Calculated properties

According to r2SCAN + spin-orbit coupling, C4H12AlLi (P21/c) has a valence spin splitting of 0.00 meV, a valence spin splitting coefficient α of 0.00 eV Å, a conduction spin splitting of 0.00 meV and a conduction spin splitting coefficient α of 0.00 eV Å.

At the r2SCAN + spin-orbit coupling level, Rb4GeS4 (P42/nmc) shows a valence spin splitting of 0.00 meV, a valence spin splitting coefficient α of 0.00 eV Å, a conduction spin splitting of 0.00 meV and a conduction spin splitting coefficient α of 0.00 eV Å.

According to r2SCAN + spin-orbit coupling, RhSiTe (P21/c) has a valence spin splitting of 0.00 meV, a valence spin splitting coefficient α of 0.00 eV Å, a conduction spin splitting of 0.00 meV and a conduction spin splitting coefficient α of 0.00 eV Å.

According to r2SCAN + spin-orbit coupling, α-P4S5 has a valence spin splitting of 26 meV and a conduction spin splitting of 11 meV.

According to r2SCAN + spin-orbit coupling, Ga2SiF6 (Pnnm) has a valence spin splitting of 0.00 meV, a valence spin splitting coefficient α of 0.00 eV Å, a conduction spin splitting of 0.00 meV and a conduction spin splitting coefficient α of 0.00 eV Å.

At the r2SCAN + spin-orbit coupling level, K2NaScBr6 (P21/c) shows a valence spin splitting of 0.00 meV, a valence spin splitting coefficient α of 0.00 eV Å, a conduction spin splitting of 0.00 meV and a conduction spin splitting coefficient α of 0.00 eV Å.

According to r2SCAN + spin-orbit coupling, Sn5(BF4)F9 (P21/c) has a valence spin splitting of 0.00 meV, a valence spin splitting coefficient α of 0.00 eV Å, a conduction spin splitting of 0.00 meV and a conduction spin splitting coefficient α of 0.00 eV Å.

According to r2SCAN + spin-orbit coupling, RhF3 (Fd-3m) has a valence spin splitting of 0.00 meV, a valence spin splitting coefficient α of 0.00 eV Å, a conduction spin splitting of 0.00 meV and a conduction spin splitting coefficient α of 0.00 eV Å.

According to r2SCAN + spin-orbit coupling, NaLiZn2Br6 (C2/c) has a valence spin splitting of 0.00 meV, a valence spin splitting coefficient α of 0.00 eV Å, a conduction spin splitting of 0.00 meV and a conduction spin splitting coefficient α of 0.00 eV Å.

According to r2SCAN + spin-orbit coupling, Rb2TeO4 (Ama2) has a valence spin splitting of 1 meV and a conduction spin splitting of 0.00 meV.

According to r2SCAN + spin-orbit coupling, KNaSe3 (Cmc21) has a valence spin splitting of 12 meV, a conduction spin splitting of 0.00 meV and a conduction spin splitting coefficient α of 0.06 eV Å.

According to r2SCAN + spin-orbit coupling, Cs4RbKAs2 (P-6m2) has a valence spin splitting of 0.00 meV, a valence spin splitting coefficient α of 0.06 eV Å and a conduction spin splitting of 0.00 meV.

According to r2SCAN + spin-orbit coupling, C12H14N10O (P-1) has a valence spin splitting of 0.00 meV, a valence spin splitting coefficient α of 0.00 eV Å, a conduction spin splitting of 0.00 meV and a conduction spin splitting coefficient α of 0.00 eV Å.

At the r2SCAN + spin-orbit coupling level, NbBr3Cl (C2/m) shows a valence spin splitting of 0.00 meV, a valence spin splitting coefficient α of 0.00 eV Å, a conduction spin splitting of 0.00 meV and a conduction spin splitting coefficient α of 0.00 eV Å.

At the r2SCAN + spin-orbit coupling level, RbCl5 (Cm) shows a valence spin splitting of 0.00 meV and a conduction spin splitting of 1 meV.

According to r2SCAN + spin-orbit coupling, Sr2CuO2F (R-3m) has a valence spin splitting of 0.00 meV, a valence spin splitting coefficient α of 0.00 eV Å, a conduction spin splitting of 0.00 meV and a conduction spin splitting coefficient α of 0.00 eV Å.